* As dangling bond (backed by one As, one Ga and one In) with S in place of the As near the interface of Al2O3 on As-terminated In0.5Ga0.5As(001), interface 1 (Al₂O₃ on the upper As-terminated In₀.₅Ga₀.₅As(001) face), 0.9 Å into the In₀.₅Ga₀.₅As: TASK (remark: one site in one model; a metastable level in HSE06; the same calculation in HSE06 missed its lab check) Fermi level position above the In₀.₅Ga₀.₅As VBM where the stable charge state changes between 0 and -1 0.45 eV